{"formula": "CaCu2Al", "sg": "R3m", "case": "(11-20) surface, 6.3 Å film", "xc": "PBEsol", "surface energy [J m-2]": 1.19}
{"formula": "Pt6Cu5Sb", "sg": "Immm", "case": "(001) surface, 17.8 Å film", "xc": "HSE06", "remark": "doubtful: it includes the strain energy of another functional's geometry", "surface energy [J m-2]": 1.89}
{"formula": "Tb2Co2Al intermetallic", "sg": "No. 71", "case": "(100) surface plane, 6.0 Å thin film", "xc": "PET-OMat-S (machine-learned potential)", "surface energy [J m-2]": 1.32}
{"formula": "yttrium platinum arsenide (YPt3As)", "sg": "No. 107", "case": "(100) surface plane, 6.0 Å thin film", "xc": "MS-B86bl", "remark": "doubtful: it includes the strain energy of another functional's geometry", "surface energy [J m-2]": 1.57}
{"formula": "TiRh4Al5 intermetallic", "sg": "No. 123", "case": "(110) surface plane, 6.3 Å thin film", "xc": "PET-OMAD-S (machine-learned potential)", "surface energy [J m-2]": 1.90}
{"formula": "scandium indium nitride (Sc2InN)", "sg": "No. 63", "case": "(001) surface plane, 9.0 Å thin film", "xc": "HSE06", "remark": "doubtful: it includes the strain energy of another functional's geometry", "surface energy [J m-2]": 1.03}
{"formula": "MgPd2Ga intermetallic", "sg": "No. 225", "case": "(110) surface plane, 6.5 Å thin film", "xc": "PBEsol", "surface energy [J m-2]": 1.18}
{"formula": "Ba2Ir3O8", "sg": "C2/m", "case": "(110) surface, 16.7 Å film", "xc": "r²SCAN+D3(BJ)-ATM", "remark": "doubtful: it includes the strain energy of another functional's geometry", "surface energy [J m-2]": 0.93}
{"formula": "As1 Se3 Ti3 (0001) surface", "sg": "No. 176", "case": "5.3 Å thin film", "xc": "PBEsol", "surface energy [J m-2]": 1.06}
{"formula": "vanadium selenide (V2Se3)", "sg": "No. 11", "case": "(010) surface plane, 11.4 Å thin film", "xc": "HSE06", "remark": "doubtful: it includes the strain energy of another functional's geometry", "surface energy [J m-2]": 0.62}
{"formula": "B11 TiAu (100) surface", "case": "8.3 Å thin film", "xc": "PET-OMat-S (machine-learned potential)", "surface energy [J m-2]": 1.74}
{"formula": "lanthanum osmium germanide (LaOsGe3)", "sg": "No. 107", "case": "(100) surface plane, 4.4 Å thin film", "xc": "PET-OMat-S (machine-learned potential)", "surface energy [J m-2]": 1.05}